DFT results

optB86b-vdW on r2SCAN geometries run on RhSi [Pnma], solute Cd atoms, element-rich limits at μ_i = μ_i(pure element) or where a vacancy formation energy reaches zero, other compounds neglected (remark: the same calculation in r2SCAN missed its lab check) finished: equilibrium E_a for Si-vacancy-assisted diffusion from the ground-state site, Rh-rich = 2.18 eV, equilibrium activation energy Q for diffusion via Si vacancies in the Si-rich limit, measured from its lowest-energy site = 5.21 eV